Simulation summary

At the transition-state theory on r²SCAN+rVV10 level, the etch step (*O)2SiF2 + CF4(g) → (*O)SiF3 + *OCF3 (CF4 breaking the Si-O back bond) on α-quartz SiO2(0001) with 9.7 F per nm² (1.44 nm² cell) (remark: this method missed its lab check on barriers) shows a log₁₀[r(1 Torr, 25 °C)/s⁻¹] for reaction from the gas phase (r per free site) of -59.8, a log₁₀[r(1 Torr, 250 °C)/s⁻¹] for reaction from the gas phase (r per free site) of -33.7, a log₁₀[r(1 Torr, 600 °C)/s⁻¹] for reaction from the gas phase (r per free site) of -19.6, a log₁₀[k(25 °C)/s⁻¹] for reaction from the adsorbed complex of -53.0 and a log₁₀[k(250 °C)/s⁻¹] for reaction from the adsorbed complex of -25.7.
According to transition-state theory on HSE06-D3(BJ)//r²SCAN+rVV10 with a ωB97M-V cluster correction, the reaction BCl3(g) → BCl2* + Cl* (dissociative adsorption) at two bonded surface atoms (bare Si and bare Si) on hydrogen-passivated silicon (110) surface outside the reaction site (in-plane supercell area 1.25 nm²) (remark: r2SCAN+rVV10 missed its lab check on barriers; a barrierless path may exist) has a log10 of the gas-surface reaction rate in s⁻¹ per free site at a reactant gas pressure of 1 Torr and 400 °C of 4.3, a log10 of the gas-surface reaction rate in s⁻¹ per free site at a reactant gas pressure of 1 Torr and 600 °C of 3.8, a log10 of the gas-surface reaction rate in s⁻¹ per free site at a reactant gas pressure of 1 Torr and 800 °C of 3.6, a log10 of the gas-surface reaction rate in s⁻¹ per free site at a reactant gas pressure of 1 Torr and 1000 °C of 3.4, a lg(k/s⁻¹), adsorbed state → TS, at 400 °C of 11.7 and a lg(k/s⁻¹), adsorbed state → TS, at 600 °C of 11.8.